DFT results

compound, space group, case, functional, remark, result
isolated slab with 6 metal-atom layers built from bulk P21/c HfO2 in the (-111) orientation, -, "bare, doped with 1 Al for Hf and 1 F for O per 44 Å² cell, dopants in the second cation layer", PBEsol on r2SCAN+rVV10 geometries, the same calculation in r2SCAN+rVV10 missed its lab check, segregation energy E_seg relative to the slab centre (negative = favourable) -0.261 eV per Al
InGaZnO4, P2/m, "Al_Ga-V_Ga associate, Ga and Zn ordered in rows, charge -2, spin 1/2, about Cs symmetry, nucleus: O with 1 Al at 1.91 Å and 3 In at 2.21 to 2.24 Å, 2.61 Å from the atom with the most spin", r2SCAN on HSE06 geometries, in a test radical the isotropic part was over 25% off the all-electron value, ¹⁷O A_iso -5.36 MHz; ¹⁷O dipolar hyperfine coupling T (A∥ = a_iso + 2T) -7.54 MHz
amorphous InZnO_x (In/Zn = 5/1), -, "O atom (bonded to 3 In and 1 Zn at 1.92 to 2.50 Å), quenched sample no. 2, free of defects", r2SCAN with semicore states, such values missed their lab check; a learned potential made the glass, ¹⁷O quadrupole coupling C_Q (eQV_zz/h) -1.60 MHz
the gas-phase dissociative electron attachment e⁻ + SiH2(CF3) → SiH(CF3) + H⁻, -, -, ωB97M-V//ωB97X-D3(BJ), not checked against measurements, thermochemical threshold at 0 K 1.94 eV
bilayer of a-Al2O3 on top of a-InGa3Zn2O8, -, mean line of the regular O atoms inside the amorphous Al2O3 in a stack, PBEsol ΔSCF on HSE06 geometries, one small model of the interface; includes this model's interface dipole, O 1s core level to amorphous InGa3Zn2O8 VBM energy separation (calibrated to one measured peak) 529.40 eV
formation of Al(CH3CH(CH3)O)* and CH3* from Al(CH3CH(CH3)O)(CH3)* on the Al3Ti(110) surface terminated by aluminum, -, -, harmonic transition-state theory on optB88-vdW//rev-vdW-DF2, the same calculation in rev-vdW-DF2 missed its lab check on barriers, "base-10 logarithm of the forward reaction rate constant in s⁻¹ at 200 °C 3.0; base-10 logarithm of the forward reaction rate constant in s⁻¹ at 300 °C 4.7; base-10 logarithm of the forward reaction rate constant in s⁻¹ at 400 °C 5.9; 300 °C reverse rate constant per site at unit coverages, log10(k/s⁻¹) 12.2"
F-terminated amorphous Al2O3 (7.2 F nm⁻²), -, "N atom (bonded to 2 H and N) of intact adsorbed N2H4, coverage 0.90 × 10¹⁴ cm⁻²", r2SCAN on r2SCAN+rVV10 geometries, "one small patch, and a learned potential made the glass; the surface is metastable, as it has a lower form", "N Bader charge (ground state) -0.77 e; Bader charge of N with the core hole (hole charge included) -0.98 e; ΔN_Bader of the adsorbate (core-hole state minus ground state, overestimates charge transfer) 0.09"
bare C54-TiSi2(001), -, "reaction Hf(NMe2)4 → Hf(NMe2)3* + NMe2* (Hf(NMe2)4 = tetrakis(dimethylamido)hafnium) at a full inhibitor layer of acetylacetone (enol) (bound by Hacac → C5H7O2* + H*; 2.6 per nm²), 1.57 nm² cell, gas at 10 Pa", transition-state theory on r2SCAN+rVV10, "not checked against measurements; no saddle was found; the product can fall back, so it assumes a further step that takes 1 s; the products lie above the transition state; the slab has a lower form; with estimated vibrations", "log10 of the net rate per site in s⁻¹ at 150 °C, ignoring competing reactions -46.9; log10 of the net rate per site in s⁻¹ at 250 °C, ignoring competing reactions -41.5; log10 of the net rate per site in s⁻¹ at 350 °C, ignoring competing reactions -37.9"